First-principles data

Task: estimate the HISS result for the (100) surface of Fe3Al (I4/mmm) (4.0 Å film) (remark: doubtful: the run may have ended in a false, metastable or unconverged electronic or spin state).
Answer: density of electronic states g(E) within roughly 0.2 eV on either side of the Fermi level 0.153 states/eV per atom and degree of spin polarisation around E_F 72.98 %